First-principles data

We ran PET-OMAD-S (machine-learned potential) on K$_{2}$Mg$_{2}$Si$_{2}$O$_{7}$ in P$\bar{3}$1m, No. 162 and found that its lowest optical phonon at the zone centre (negative if imaginary) is 129.8 cm⁻¹, its mean lattice thermal conductivity at 300 K is 6.421 W/(m K), its lattice thermal conductivity across the c axis at 300 K is 5.474 W/(m K), its lattice thermal conductivity along the c axis at 300 K is 8.315 W/(m K) and its mean lattice thermal conductivity at 300 K with a single isotope of each element is 6.509 W/(m K).
When Ta$_{2}$V$_{3}$ in Fmmm, No. 69 is calculated with DFT-r2SCAN, the lowest optical phonon at the zone centre (negative if imaginary) is 57.21 cm⁻¹.
We ran DFT-HSE06 on ordered Mg$_{0.5}$Cd$_{0.5}$Cu in Fm$\bar{3}$m, No. 225 and found that its lowest optical phonon at the zone centre (negative if imaginary) is 104.9 cm⁻¹.
When Pt$_{2}$Al$_{3}$ in P$\bar{3}$m1, No. 164 is calculated with optB88-vdW, the lowest optical phonon at the zone centre (negative if imaginary) is 98.97 cm⁻¹.
We ran DFT-PBEsol on MgGe4Se5 in C2/m and found that its lowest optical phonon at the zone centre (negative if imaginary) is -29.30 cm⁻¹.
When Zr2PdAu in P4/mmm is calculated with DFT-r2SCAN, the lowest optical phonon at the zone centre (negative if imaginary) is 54.87 cm⁻¹.
We ran SevenNet-0 (machine-learned potential) on Co$_{2}$Si in P$\bar{6}$2m, No. 189 (lattice fixed to that of Pd$_{2}$Si) and found that its lowest optical phonon at the zone centre (negative if imaginary) is -43.47 cm⁻¹.
When Zr$_{3}$NbSi$_{4}$ in Pm, No. 6 is calculated with DFT-PBEsol, the lowest optical phonon at the zone centre (negative if imaginary) is 150.0 cm⁻¹, the electron-phonon coupling constant λ is 0.342 and the electrons' mean free path at 300 K is 6.919 nm.
When W$_{2}$MoGeC$_{4}$ in P3m1, No. 156 (+1% biaxial strain in (11$\bar{2}$0), no Poisson relaxation) is calculated with DFT-r2SCAN, the lowest optical phonon at the zone centre (negative if imaginary) is 59.27 cm⁻¹.
We ran PET-OMAD-S (machine-learned potential) on BaCu4As2 in Cmmm (at 20 GPa) and found that its lowest optical phonon at the zone centre (negative if imaginary) is 45.84 cm⁻¹.
When Y$_{8}$Si$_{5}$C in I$\bar{4}$, No. 82 ((001) biaxial strain, ε = +1.2%) is calculated with PET-OMat-S (machine-learned potential), the lowest optical phonon at the zone centre (negative if imaginary) is 11.00 cm⁻¹.
When Y$_{2}$Ga in I4/mcm, No. 140 is calculated with DFT-PBEsol, the lowest optical phonon at the zone centre (negative if imaginary) is -61.09 cm⁻¹.